Calculated properties

With TASK, we obtain for an N dangling bond (back-bonded to two Ga and one Al) near the Al<sub>2</sub>O<sub>3</sub>/Al<sub>0.25</sub>Ga<sub>0.75</sub>N(0001) interface (1.3 Å into the Al0.25Ga0.75N from interface 2, the N face, (000-1), of Al0.25Ga0.75N against Al2O3) (remark: one site in one model; shallow levels aren't counted) a lowest-energy charge state with the Fermi level at the Al<sub>0.25</sub>Ga<sub>0.75</sub>N valence band edge of 0.00 e and a q (E<sub>F</sub> at Al<sub>0.25</sub>Ga<sub>0.75</sub>N CBM) of -1 e. With r²SCAN, we obtain for an N vacancy near the interface of Si3N4 on the polar faces of Al0.25Ga0.75N (3.4 Å into the amorphous Si3N4 from interface 1, the metal face, (0001), of Al0.25Ga0.75N against Si3N4, at a site bonded to 3 Si) (remark: one site in one model; shallow levels aren't counted; includes a wider rearrangement of the stack) a lowest-energy charge state with the Fermi level at the Al<sub>0.25</sub>Ga<sub>0.75</sub>N valence band edge of 1 e and a q (E<sub>F</sub> at Al<sub>0.25</sub>Ga<sub>0.75</sub>N CBM) of -1 e.